Q: What does DFT-r2SCAN give for SnCe3 (Pm-3m)?
A: The net magnetic moment is 1.25 μB/atom.

Q: What does DFT-PBE give for VSi3C4 (P3m1) (constrained to the ZrSi3C4 lattice)?
A: The net magnetic moment is 0.11 μB/atom.

Q: What does DFT-PBEsol give for C15 Mn2Zr?
A: The net magnetic moment is 0.48 μB/atom.

Q: What does PBE+U give for Fe2Mg2CaO5 (Cm)?
A: The net magnetic moment is 0.00 μB/atom.

Q: What does DFT (LDA) give for C14 Zn2Ti (P6_3/mmc)?
A: The net magnetic moment is 0.33 μB/atom.

Task: estimate the DFT-PBEsol result for ZnFeO2 (P4/mmm).
Answer: net magnetic moment 0.73 μB/atom

Q: What does DFT-PBE give for GaAg4V2Si (R-3m) (constrained to the Mn2Ag4GaSi lattice)?
A: The net magnetic moment is 0.60 μB/atom.

Task: estimate the DFT (LDA) result for ReMoS4 (P-6m2) (pressure: 2 GPa).
Answer: net magnetic moment 0.00 μB/atom

Q: What does DFT-PBEsol give for Nd2O2Se (P-3m1) ((0001) biaxial strain, ε = +1%)?
A: The net magnetic moment is 1.20 μB/atom.

Q: What does optB88-vdW give for NiIrSr2O6 (I4/m) (pressure: 8 GPa)?
A: The net magnetic moment is 0.48 μB/atom.

Task: estimate the DFT-r2SCAN result for V2HgCdO7 (Ima2).
Answer: net magnetic moment 0.00 μB/atom

Task: estimate the DFT (LDA) result for W2VNbS4Se4 (P-6m2).
Answer: net magnetic moment 0.00 μB/atom